- amorphous mixed oxide of indium, gallium and zinc in the atomic proportions 4:2:3, O atom (bonded to 2 In, 1 Ga and 1 Zn; 2.28 Å from the defect) at an O vacancy (charge 0; the missing O was bonded to 2 In and 2 Ga; nearest metals Ga at 1.5 Å, Ga at 1.9 Å, In at 2.4 Å, In at 2.5 Å and Zn at 3.5 Å): r²SCAN (remark: such values missed their lab check; a learned potential made the glass; it may ionize in a larger cell) C_Q(¹⁷O) 2.19 MHz, quadrupolar asymmetry 0.36
- a-InGaZnO₄ (low density, 5.53 g/cc), O atom (bonded to 1 In and 2 Ga at 1.85 to 2.15 Å), no defects, quench #3: HSE06 on r²SCAN geometries (remark: such values missed their lab check; a learned potential made the glass) C_Q(¹⁷O) 5.70 MHz